| formula | space group | case | functional | remark | result | experimental value |
|---|---|---|---|---|---|---|
| P4Se2S3 | C2/c, #15 | using the As4Se2S3 cell parameters | HSEsol | - | onset of strong absorption (10 per μm) 2.057 eV; reflectance at 589 nm 31.59 %; refractive index at 589 nm 3.434; refractive index at 193 nm 2.241; extinction coefficient at 193 nm 1.505 | - |
| ordered Sc2Te0.5Se2.5 | C2, #5 | - | GAM | - | onset of strong absorption (10 per μm) 1.419 eV; reflectance at 589 nm 40.24 %; refractive index at 589 nm 3.692; extinction coefficient at 589 nm 1.643; refractive index at 193 nm 1.263; extinction coefficient at 193 nm 1.252 | - |
| cubic perovskite NbKO3 | - | +3% [001] uniaxial strain | WC | - | onset of strong absorption (10 per μm) 2.339 eV; reflectance at 589 nm 26.90 %; refractive index at 589 nm 3.154; extinction coefficient at 589 nm 0.055; refractive index at 193 nm 1.720; extinction coefficient at 193 nm 0.550 | unstrained NbKO3 (Amm2): refractive index 2.2912 (single crystal, at 600 nm) |
| cinnabar-type HgTe | - | -3.6% axial strain along [0001] at fixed cross-section | HSE03 | - | onset of strong absorption (10 per μm) 2.021 eV; reflectance at 589 nm 49.55 %; refractive index at 589 nm 5.608; extinction coefficient at 589 nm 0.894; refractive index at 193 nm 1.092; extinction coefficient at 193 nm 1.677 | unstrained HgTe (F-43m): refractive index 3.7 |
| WZnSr2O6 | I4/m, #87 | - | DFT-HSE06 | - | onset of strong absorption (10 per μm) 4.854 eV; reflectance at 589 nm 12.92 %; refractive index at 589 nm 2.122; extinction coefficient at 589 nm 0.000; refractive index at 193 nm 2.179; extinction coefficient at 193 nm 1.534 | - |
| AlAgSe2 | P-4m2, #115 | (001) plane strained biaxially by +1.5% | DFT-PBEsol | - | onset of strong absorption (10 per μm) 2.463 eV; reflectance at 589 nm 25.07 %; refractive index at 589 nm 2.945; extinction coefficient at 589 nm 0.398; refractive index at 193 nm 2.153; extinction coefficient at 193 nm 2.067 | unstrained AlAgSe2 (chalcopyrite, I-42d): refractive index 2.47 |
| MgHfF6 | P-31c | - | MN12-SX | - | onset of strong absorption (10 per μm) 10.57 eV; reflectance at 589 nm 2.902 %; refractive index at 589 nm 1.411; extinction coefficient at 589 nm 0.000; refractive index at 193 nm 1.479; extinction coefficient at 193 nm 0.000 | - |
| VMgO3 | Cmcm, #63 | - | DSH | - | onset of strong absorption (10 per μm) 7.580 eV; reflectance at 589 nm 5.446 %; refractive index at 589 nm 1.609; extinction coefficient at 589 nm 0.000; refractive index at 193 nm 1.759; extinction coefficient at 193 nm 0.000 | - |
| N | C2221 | at 0.5 GPa | MS1 | - | onset of strong absorption (10 per μm) 8.767 eV; reflectance at 589 nm 2.893 %; refractive index at 589 nm 1.410; extinction coefficient at 589 nm 0.000; refractive index at 193 nm 1.545; extinction coefficient at 193 nm 0.000 | N2 (solid) at ambient pressure: refractive index 1.22 (4 K) |
| AuS2TaO7 | Cmcm, #63 | - | GW (G0W0@PBE) | - | onset of strong absorption (10 per μm) 4.942 eV; reflectance at 589 nm 11.16 %; refractive index at 589 nm 2.003; extinction coefficient at 589 nm 0.000; refractive index at 193 nm 2.716; extinction coefficient at 193 nm 0.740 | - |
| Cu2SiSe3 | Cc, #9 | - | DFT-HSE06 | - | onset of strong absorption (10 per μm) 2.085 eV; reflectance at 589 nm 31.63 %; refractive index at 589 nm 3.495; extinction coefficient at 589 nm 0.492; refractive index at 193 nm 2.330; extinction coefficient at 193 nm 1.508 | - |
| Li2SrGeSe4 | I-42m | at 0.5 GPa | GAM | - | onset of strong absorption (10 per μm) 3.006 eV; reflectance at 589 nm 21.89 %; refractive index at 589 nm 2.758; extinction coefficient at 589 nm 0.010; refractive index at 193 nm 1.974; extinction coefficient at 193 nm 1.984 | - |
| Ti2K2O5 | C2/m, #12 | - | B3LYP | - | onset of strong absorption (10 per μm) 5.658 eV; reflectance at 589 nm 8.695 %; refractive index at 589 nm 1.836; extinction coefficient at 589 nm 0.000; refractive index at 193 nm 2.342; extinction coefficient at 193 nm 0.296 | - |
| SnSr2O4 | P4_2/ncm, #138 | -1% [001] uniaxial strain | DFT-PBEsol | - | onset of strong absorption (10 per μm) 4.041 eV; reflectance at 589 nm 12.55 %; refractive index at 589 nm 2.098; extinction coefficient at 589 nm 0.000; refractive index at 193 nm 2.307; extinction coefficient at 193 nm 0.914 | - |
| ZnBaO2 | P4/nmm, #129 | - | DFT-PBEsol | - | onset of strong absorption (10 per μm) 3.500 eV; reflectance at 589 nm 15.63 %; refractive index at 589 nm 2.308; extinction coefficient at 589 nm 0.000; refractive index at 193 nm 2.553; extinction coefficient at 193 nm 1.207 | - |
| CaHfN2 | P4/nmm | - | DFT-HSE06 | - | onset of strong absorption (10 per μm) 4.022 eV; reflectance at 589 nm 17.29 %; refractive index at 589 nm 2.424; extinction coefficient at 589 nm 0.000; refractive index at 193 nm 2.086; extinction coefficient at 193 nm 1.226 | - |
| chalcopyrite GaAgSe2 | - | - | r2SCAN50 | - | onset of strong absorption (10 per μm) 4.464 eV; reflectance at 589 nm 16.04 %; refractive index at 589 nm 2.336; extinction coefficient at 589 nm 0.000; refractive index at 193 nm 2.865; extinction coefficient at 193 nm 1.076 | refractive index 2.6 (chalcopyrite, mid-infrared) |
| anorpiment (As2S3) | - | 1 GPa | HSE06+D3(BJ) | - | onset of strong absorption (10 per μm) 3.230 eV; reflectance at 589 nm 23.14 %; refractive index at 589 nm 2.854; extinction coefficient at 589 nm 0.000; refractive index at 193 nm 2.371; extinction coefficient at 193 nm 2.021 | As2S3 (amorphous) at ambient pressure: refractive index 2.4 (infrared) |
| scheelite LuLiF4 | - | - | DFT-r2SCAN | - | onset of strong absorption (10 per μm) 8.904 eV; reflectance at 589 nm 4.262 %; refractive index at 589 nm 1.520; extinction coefficient at 589 nm 0.000; refractive index at 193 nm 1.639; extinction coefficient at 193 nm 0.000 | refractive index 1.49 (single crystal, at 1000 nm, along c) |
| TiK2Br4I2 | C2/m, #12 | 3 GPa | DFT-PBEsol | - | onset of strong absorption (10 per μm) 1.237 eV; reflectance at 589 nm 22.16 %; refractive index at 589 nm 2.051; extinction coefficient at 589 nm 1.109; refractive index at 193 nm 2.357; extinction coefficient at 193 nm 0.659 | - |
| ordered Cd0.5Zn0.5Te | P-4m2, #115 | +1% [110] uniaxial strain | HSEsol | - | onset of strong absorption (10 per μm) 2.783 eV; reflectance at 589 nm 25.38 %; refractive index at 589 nm 3.022; extinction coefficient at 589 nm 0.153; refractive index at 193 nm 1.962; extinction coefficient at 193 nm 2.369 | - |
| BiF3 | P63/mmc | - | DFT-r2SCAN | - | onset of strong absorption (10 per μm) 5.887 eV; reflectance at 589 nm 10.19 %; refractive index at 589 nm 1.938; extinction coefficient at 589 nm 0.000; refractive index at 193 nm 2.812; extinction coefficient at 193 nm 0.985 | BiF3 (phase not stated): refractive index 1.74 (at 589 nm) |
| CaPb2B6O12 | R-3, #148 | - | DFT-HSE06 | - | onset of strong absorption (10 per μm) 6.291 eV; reflectance at 589 nm 6.976 %; refractive index at 589 nm 1.718; extinction coefficient at 589 nm 0.000; refractive index at 193 nm 2.415; extinction coefficient at 193 nm 0.307 | - |
| NbBi2LiO6 | R3, #146 | R3 configuration, 71% heteroatomic pairs | HSE12s | doubtful: a label or description may not fit the structure that was computed | onset of strong absorption (10 per μm) 4.362 eV; reflectance at 589 nm 18.25 %; refractive index at 589 nm 2.492; extinction coefficient at 589 nm 0.000; refractive index at 193 nm 2.709; extinction coefficient at 193 nm 1.722 | - |
| K2Au2HfTe4 | C222 | - | DFT-HSE06 | - | onset of strong absorption (10 per μm) 2.262 eV; reflectance at 589 nm 29.70 %; refractive index at 589 nm 3.371; extinction coefficient at 589 nm 0.270; refractive index at 193 nm 2.020; extinction coefficient at 193 nm 1.361 | - |
| AlLaSe2 | Cm, #8 | - | DFT-HSE06 | - | onset of strong absorption (10 per μm) 1.758 eV; reflectance at 589 nm 35.48 %; refractive index at 589 nm 3.770; extinction coefficient at 589 nm 0.787; refractive index at 193 nm 2.420; extinction coefficient at 193 nm 2.258 | - |
| Ta2Bi2CaO9 | I4/mmm, #139 | - | DFT-PBEsol | - | onset of strong absorption (10 per μm) 3.552 eV; reflectance at 589 nm 20.73 %; refractive index at 589 nm 2.672; extinction coefficient at 589 nm 0.000; refractive index at 193 nm 2.139; extinction coefficient at 193 nm 1.920 | - |
| Be3Pb3S2Se4 | Cm, #8 | -1.5% [010] uniaxial strain | DFT-PBEsol | - | onset of strong absorption (10 per μm) 1.738 eV; reflectance at 589 nm 33.50 %; refractive index at 589 nm 3.629; extinction coefficient at 589 nm 0.634; refractive index at 193 nm 1.673; extinction coefficient at 193 nm 2.076 | - |
| Xe | Im-3m, #229 | 1.5 GPa | DFT (LDA) | - | onset of strong absorption (10 per μm) 6.745 eV; reflectance at 589 nm 9.066 %; refractive index at 589 nm 1.862; extinction coefficient at 589 nm 0.000; refractive index at 193 nm 2.453; extinction coefficient at 193 nm 0.089 | Xe (solid, Fm-3m) at ambient pressure: refractive index 1.443 (at 546.1 nm, solid at the triple point) |
| Fe3TiHfSb2 | R3m, #160 | - | DFT-r2SCAN | - | onset of strong absorption (10 per μm) 1.194 eV; reflectance at 589 nm 51.98 %; refractive index at 589 nm 4.721; refractive index at 193 nm 2.056; extinction coefficient at 193 nm 2.204 | - |
| ordered Ga0.8Al0.2P | I-4m2, #119 | - | DFT-PBEsol | - | onset of strong absorption (10 per μm) 2.660 eV; reflectance at 589 nm 33.97 %; refractive index at 589 nm 3.793; extinction coefficient at 589 nm 0.052; extinction coefficient at 193 nm 2.756 | - |
| ScYO3 | Pnma, #62 | - | SCAN | - | onset of strong absorption (10 per μm) 5.439 eV; reflectance at 589 nm 12.92 %; refractive index at 589 nm 2.122; extinction coefficient at 589 nm 0.000; refractive index at 193 nm 2.859; extinction coefficient at 193 nm 1.009 | - |